We ran r2SCAN meta-GGA on the lithium copper tantalum sulfide Li3Cu3Ta2S8 (No. 23) and found that its hole mass (along a) is 0.90 m_e and its hole mass (along c) is 25 m_e.

When the Ti-Nb-In compound Ti5NbIn4 (No. 123) is calculated with r2SCAN meta-GGA, the mean interband ε2 from 800 to 2500 nm is 34.

When Tl2UO2S2 (C2/m) is calculated with r²SCAN+rVV10, the formation energy is -1.72 eV/atom.

When the strontium ruthenium iridium silicide SrRuIrSi2 (No. 119) is calculated with r2SCAN meta-GGA, the nearest neighbours (Ir–Si) is 2.38 Å, the nearest neighbours (Ru–Si) is 2.38 Å and the nearest neighbours (Sr–Si) is 3.30 Å.

When C9H9CuIN3 (No. 2) is calculated with r²SCAN+rVV10, the bulk over shear modulus is 2.33, the longitudinal sound speed is 3.02 km/s, the transverse sound speed is 1.58 km/s, the mean sound speed is 1.76 km/s, the Debye temperature is 237 K and the minimum lattice thermal conductivity is 0.70 W/(m K).

We ran r²SCAN shifted to the HSE06 gap on K2NiIO6 (No. 12) and found that its refractive index at long wavelengths is 1.84, its electronic permittivity is 3.37, its refractive index at 589 nm is 1.90, its birefringence at long wavelengths is 0.326, its birefringence at 589 nm is 0.389 and its Abbe number is 17.

When the Ba-Sr-Zn compound BaSr3Zn (No. 12) is calculated with r2SCAN meta-GGA, the mean Bader basin volume (Ba) is 47.2 Å³, the mean Bader basin volume (Sr) is 43.3 Å³ and the mean Bader basin volume (Zn) is 65.9 Å³.

When the cesium actinium oxide Cs5AcO4 (No. 12) is calculated with r²SCAN+rVV10, the electron density of states mass is 0.43 m_e, the effective density of conduction states at 300 K is 7.2e+18 per cm³, the distance to the next conduction band is 1.04 eV, the hole mass is 1.4 m_e, the hole density of states mass is 3.4 m_e and the effective density of valence states at 300 K is 1.6e+20 per cm³.